First-principles data

According to PET-OMat-S (machine-learned potential), TaMn4Pt (F-43m) has a lowest optical phonon at the zone centre (negative if imaginary) of 107.2 cm⁻¹.

At the vdW-DF-C09 level, NaAg2AlF6 (No. 225) shows a volume of 12.3 Å³ per atom.

At the LDA level, HgGeF6 (R-3) shows a volume of 12.2 Å³ per atom.

According to MACE-MPA-0 (machine-learned potential), Zr4CN2O (No. 10) has a lowest optical phonon at the zone centre (negative if imaginary) of 126.4 cm⁻¹.

According to HSE06, Hg4MgS4Te (No. 44) (remark: doubtful) has a hole mass (harmonic mean over directions) of 0.165 m_e.

At the HSE06 level, Pt4Zn3Al (No. 139) shows a volume of 14.3 Å³ per atom.

According to optB88-vdW, SnPtS2Te2 (P2/m) has a lowest optical phonon at the zone centre (negative if imaginary) of 71.52 cm⁻¹.

According to LDA, LiRbTe (No. 216) has a volume of 36.6 Å³ per atom.

At the LDA+SOC level, PtNi (No. 166) shows a net moment of 0.44 μB per atom. Experiment gives PtNi (disordered, Fm-3m) a saturation moment per atom of 0.25 μB (disordered, vibrating sample magnetometer).

According to r²SCAN, alpha-Rh2As has a density of states within about 0.2 eV of the Fermi level of 0.344 states/eV per atom, a mean Fermi velocity of 8.140 10⁵ m/s, a Drude plasma energy (mean over directions) of 6.300 eV and a resistivity times mean free path, ρλ (mean over directions) of 10.37 10⁻¹⁶ Ω m².

At the r²SCAN level, Ag2Ga2S3Te (C2) (-0.75% biaxial strain in the (010) plane) (remark: without LO-TO splitting) shows a top optical phonon of 347 cm⁻¹.

According to r²SCAN, Hg7Cu (No. 69) has a volume of 23.0 Å³ per atom.

According to PET-OMAD-S (machine-learned potential), CuAgBi (No. 186) (remark: doubtful: it relaxed to a cell whose proportions differ from the given one's by over 8%) has a shear modulus (Hill average) of 4.11 GPa, a Young's modulus (Hill average) of 12.00 GPa, an elastic constant C11 of 84.11 GPa, an elastic constant C12 of 61.49 GPa, an elastic constant C13 of 54.48 GPa and an elastic constant C33 of 45.96 GPa.

According to optB88-vdW, W2NbSi6 (No. 69) has a density of states within about 0.2 eV of the Fermi level of 0.277 states/eV per atom.

At the HSE06 level, Sc2In2S (R-3m) shows a lowest optical phonon at the zone centre (negative if imaginary) of 48.42 cm⁻¹.

According to optB86b-vdW, Li2GaBS4 (I-4) has a volume of 17.4 Å³ per atom.